Simulation summary

1. single water molecule incorporated molecularly or as two hydroxyl groups in amorphous indium gallium zinc oxide (In:Ga:Zn = 1:1:2), at a site beside a void where it rests at charge 0 as two hydroxyls, with O bonded to Ga at 1.85 Å, Zn at 2.07 Å, and O bonded to Zn at 2.03 Å, In at 2.19 Å, Zn at 2.44 Å: HSE (remark: a learned potential made the glass; not checked against measurements, and a related check on crystals missed; one site in one model) energy of the dissociated state (two OH groups) relative to the molecular state -0.48 eV
2. one added water molecule (whole or as two hydroxyls) in amorphous In-Zn oxide (In:Zn = 1:3), at a site beside a void where it rests at charge 0 as two hydroxyls, with O bonded to Zn at 1.95 Å, Zn at 2.09 Å, Zn at 2.13 Å, and O bonded to Zn at 2.01 Å, In at 2.19 Å, Zn at 2.46 Å: HSE (remark: a learned potential made the glass; not checked against measurements, and a related check on crystals missed; one site in one model; includes a lasting rearrangement of the glass) energy of the dissociated state (two OH groups) relative to the molecular state -0.70 eV